Computed values

HSE06 hybrid DFT predicts that Mg5Pd4Sn (#123) has a calculated bandgap energy of 0.00 eV.
DFT (PBEsol) predicts that LaNiRhSn2 (100) (#129) (4.4 Å film) has a calculated bandgap energy of 0.00 eV.
r2SCAN meta-GGA predicts that a (110)-oriented film of PdPtScZr (about 9 Å thick, with Cu for the outermost Pd) has a calculated bandgap energy of 0.00 eV.
HSE06 hybrid DFT gives Au2LaPt2 (#71) a calculated bandgap energy of 0.00 eV.
HISS+SOC predicts that the (001) surface of BaAgSbSe3 (P21/m) (9.0 Å film) has a calculated bandgap energy of 2.11 eV.
DD-RSH-CAM gives barium metaantimonate (BaSb2O6) (#162) a calculated bandgap energy of 6.62 eV.
HSE12 gives Al2AsSb (11-20) (#156) (4.2 Å film) a calculated bandgap energy of 2.56 eV.
r2SCAN meta-GGA gives AlCo2Ni (100) (#119) (3.6 Å film) a calculated bandgap energy of 0.00 eV.
DFT (PBEsol) predicts that CHf6N5 (100) (#12) (13.5 Å film) has a calculated bandgap energy of 0.00 eV.
HSE12s predicts that CoHf3NbSb2Ti2 (#38) has a calculated bandgap energy of 0.00 eV.
OFR2 predicts that TaSe3 (P21/m) has a calculated bandgap energy of 0.00 eV. Experimentally, it has a band gap of 0 eV (a metal, no gap).
DFT (PBEsol) gives Co2NiTa (0001) (#166) (6.2 Å film) a calculated bandgap energy of 0.00 eV.
DFT (PBEsol) gives potassium hexachloromanganate(IV) (K2MnCl6) (#225) a calculated bandgap energy of 1.14 eV.
DFT (PBEsol) predicts that IrV9 (010) (#12) (4.2 Å film) has a calculated bandgap energy of 0.00 eV.
HSE06 hybrid DFT gives N3WY (010) (#26) (5.9 Å film) a calculated bandgap energy of 2.44 eV.
vdW-DF gives the (10-10) surface of LaScPd2Ga2 (P-3m1) (7.7 Å film) a calculated bandgap energy of 0.00 eV.